Calculated properties

[rVV10] Ni2Se3S in C2/m, sheet, 2 layers: cleaving energy = 0.70 J m-2